Task: estimate the vdW-DF2 result for Sn3Ag2 (space group P-3m1, No. 164).
Answer: density of electronic states g(E) within roughly 0.2 eV on either side of the Fermi level 0.516 states/eV per atom, Hill-averaged shear modulus GH 1.69 GPa, Hill-averaged Young's modulus 4.99 GPa, elastic constant C11 35.30 GPa, elastic constant C12 29.08 GPa and elastic constant C13 33.53 GPa

Q: What does DFT (PBEsol) give for SrBaS2O8 (space group R-3, No. 148) (using the BaSrSe2O8 cell parameters) (remark: without LO-TO splitting)?
A: The highest phonon wavenumber at q = 0 (without LO–TO splitting) is 1133 1/cm.

Q: What does DFT-LDA give for Y4Se3SCl4 (space group Fmm2, No. 42) (remark: doubtful: it includes the strain energy of another functional's geometry)?
A: The mixing energy relative to YSCl and YSeCl in the Pmmn structure is 3.102 meV/atom.

Q: What does DFT (r2SCAN) give for Au4Lu (space group I4/mmm, No. 139)?
A: The elastic constant C33 is 171.7 GPa, the elastic constant C44 is 41.50 GPa, the polycrystalline Poisson's ratio ν (Hill average) is 0.390, the longitudinal sound velocity vl (polycrystalline) is 3.186 km s⁻¹, the speed of sound (shear waves, polycrystal) is 1.355 km s⁻¹ and the Debye temperature (elastic) is 168.5 K.